First-principles data

* Ba2InGa3Ge4 (space group P-4m2), Zn substituting for In, 1 in 4: DFT-HSE06 near-Fermi-level density of states (DOS, window half-width ≈ 0.4 eV) 0.266 states/eV per atom
* WCr₂ (space group Fd3̄m): optB88-vdW near-Fermi-level density of states (DOS, window half-width ≈ 0.4 eV) 1.284 states/eV per atom
* ZrRhPdNi (space group Pmmm): N12 near-Fermi-level density of states (DOS, window half-width ≈ 0.4 eV) 0.862 states/eV per atom, maximum site-projected spin moment 0.000 Bohr magnetons
* Ca₂Sn₄BiSb₃ (space group Pm): DFT-PBEsol (remark: doubtful) near-Fermi-level density of states (DOS, window half-width ≈ 0.4 eV) 0.456 states/eV per atom
* Au2In2SnSb (space group P-4m2), Pb substituting for Sb, 1 in 4: DFT-r2SCAN near-Fermi-level density of states (DOS, window half-width ≈ 0.4 eV) 0.396 states/eV per atom
* Sr₂Pd₃CuZn₄ (space group P4̄m2), Au-on-Zn substitution (site 3 of 3), 12.5% Au substitution: BEEF-vdW near-Fermi-level density of states (DOS, window half-width ≈ 0.4 eV) 0.390 states/eV per atom
* Sc2SeS (space group R3m): r2SCAN+D3(BJ) (remark: doubtful: the average over energy may be far from the value at the Fermi level itself, and can even change the other way) near-Fermi-level density of states (DOS, window half-width ≈ 0.4 eV) 0.310 states/eV per atom
* Ti₃Se₅ (space group P1̄), neutral Se vacancy (site 4 of 5), supercell of 32 atoms: r2SCAN-L near-Fermi-level density of states (DOS, window half-width ≈ 0.4 eV) 0.772 states/eV per atom
* La₂Cu₂O₅ (space group Pbam), Zr-on-La substitution, sublattice concentration 1/8: DFT-PBEsol near-Fermi-level density of states (DOS, window half-width ≈ 0.4 eV) 0.266 states/eV per atom
* Y₅P₄Sb (space group R3̄m): DFT-PBEsol near-Fermi-level density of states (DOS, window half-width ≈ 0.4 eV) 0.183 states/eV per atom
* Ca₂Ni₃GaGe₄ (space group P4̄m2): DFT-HSE06 near-Fermi-level density of states (DOS, window half-width ≈ 0.4 eV) 0.334 states/eV per atom
* Ta₇NbN₄ (space group P3m1), neutral Ta vacancy (site 6 of 7), supercell of 48 atoms: BEEF-vdW near-Fermi-level density of states (DOS, window half-width ≈ 0.4 eV) 0.435 states/eV per atom
* Ge2Si3C3 (space group Amm2), neutral Si vacancy (3-fold site), 32-atom cell: vdW-DF-cx near-Fermi-level density of states (DOS, window half-width ≈ 0.4 eV) 0.115 states/eV per atom
* Ti5Mo5Ge3Si3 (space group Cm), neutral Ti-on-Mo antisite (4-fold site), 32-atom cell: r2SCAN+SOC near-Fermi-level density of states (DOS, window half-width ≈ 0.4 eV) 0.477 states/eV per atom
* LaSnBi₂ (space group P4/mmm): optPBE-vdW near-Fermi-level density of states (DOS, window half-width ≈ 0.4 eV) 0.653 states/eV per atom
* In2Al4N3P3 (space group Cm), Se substituting for P (next to 2 Al and 2 In), 16.7% Se: DFT-PBEsol near-Fermi-level density of states (DOS, window half-width ≈ 0.4 eV) 0.154 states/eV per atom
* NiCu₈ (space group I4/mmm): SOGGA near-Fermi-level density of states (DOS, window half-width ≈ 0.4 eV) 0.377 states/eV per atom
* La₄Si₂Sb (space group I4̄2d): DFT (LDA) near-Fermi-level density of states (DOS, window half-width ≈ 0.4 eV) 0.752 states/eV per atom
* Ni₃Zn₄ (space group P6₃/m), Al-on-Zn substitution (next to 9 Ni and 3 Zn), sublattice concentration 1/16: r2SCAN+SOC near-Fermi-level density of states (DOS, window half-width ≈ 0.4 eV) 0.487 states/eV per atom
* V₁₅PbAl₈C₈ (space group P3m1): DFT (LDA) near-Fermi-level density of states (DOS, window half-width ≈ 0.4 eV) 0.561 states/eV per atom
* Sc3AsTe3 (space group P21/m): HISS near-Fermi-level density of states (DOS, window half-width ≈ 0.4 eV) 0.071 states/eV per atom
* TiPtCu₄ (space group F4̄3m), Pd-on-Pt substitution, 12.5% Pd substitution: DFT-HSE06 near-Fermi-level density of states (DOS, window half-width ≈ 0.4 eV) 0.321 states/eV per atom
* CaPuO₄ (space group R3̄m): DFT-r2SCAN (remark: doubtful) near-Fermi-level density of states (DOS, window half-width ≈ 0.4 eV) 0.472 states/eV per atom, spin polarization near the Fermi level 99.98 %
* Ti₂MnIr₂NiAl₂ (space group P4̄m2): vdW-DF-cx near-Fermi-level density of states (DOS, window half-width ≈ 0.4 eV) 0.478 states/eV per atom